DFT results

formula & space group & method & remark & mixing enthalpy with respect to P4/mbm MgSc₂Sn₂ and P4/mbm MgSc₂Si₂ [meV atom⁻¹] \\
\hline
MgSc₂SnSi & Pmc2₁, no. 26 & SCAN+rVV10 & doubtful: it includes the strain energy of another functional's geometry & 34.61 \\